Computed values

Calculations on Sn2SiGeO8 (space group P1, triclinic) ((010) in-plane biaxial strain of -1.6%) with DFT (PBEsol) yield a longest distance from Ge to its first shell of neighbours of 1.753 Å and a strain normal to the (010) plane of 1.310 %.

With DFT (PBE), we obtain for GeSi3C6 (space group Cm, monoclinic) ((001) in-plane biaxial strain of -2%) a longest distance from Ge to its first shell of neighbours of 2.426 Å and a strain normal to the (001) plane of 1.384 %.

Calculations on Ni4GeSi3 (space group Pm, monoclinic) (+1.5% [100] uniaxial strain) with DFT (PBE) yield a longest distance from Ge to its first shell of neighbours of 2.753 Å and a mean transverse strain of -0.482 %.

Calculations on TiHfGe2Si2 (space group F222, orthorhombic) (-1% [100] uniaxial strain) with DFT (PBEsol) yield a longest distance from Ge to its first shell of neighbours of 2.899 Å and a mean transverse strain of 0.188 %.

Calculations on Pt2GeSi (space group Pmc21, orthorhombic) (-4.5% [010] uniaxial strain) with DFT (PBE) yield a longest distance from Ge to its first shell of neighbours of 3.022 Å and a mean transverse strain of 1.695 %.

With DFT (PBEsol), we obtain for orthorhombic magnesium germanium nitride (space group Pna21, orthorhombic) a longest distance from Ge to its first shell of neighbours of 1.875 Å.

Calculations on SnSi3Ge4 (space group Cm, monoclinic) ((100) in-plane biaxial strain of +0.75%) with r2SCAN meta-GGA yield a longest distance from Ge to its first shell of neighbours of 2.600 Å and a strain normal to the (100) plane of -0.207 %.

Calculations on GeSiO4 (space group C2, monoclinic) ((001) in-plane biaxial strain of -2.4%) with DFT (PBE) yield a longest distance from Ge to its first shell of neighbours of 1.759 Å and a strain normal to the (001) plane of 0.584 %.

With DFT (PBEsol), we obtain for Ti4Si3Ge (space group P2/m, monoclinic) (-0.8% [001] uniaxial strain) a longest distance from Ge to its first shell of neighbours of 2.963 Å and a mean transverse strain of 0.304 %.

Calculations on NiPtGe (space group Pm, monoclinic) ((010) in-plane biaxial strain of -1.6%) with DFT (PBE) yield a longest distance from Ge to its first shell of neighbours of 2.876 Å and a strain normal to the (010) plane of 2.632 %.

With DFT (PBEsol), we obtain for SnGeO4 (space group P21/c, monoclinic) ((001) in-plane biaxial strain of +0.5%) a longest distance from Ge to its first shell of neighbours of 1.965 Å and a strain normal to the (001) plane of -0.367 %.

With DFT (PBE), we obtain for Y2GeSiO7 (space group Cm, monoclinic) ((010) in-plane biaxial strain of +1%) a longest distance from Ge to its first shell of neighbours of 1.775 Å and a strain normal to the (010) plane of -1.075 %.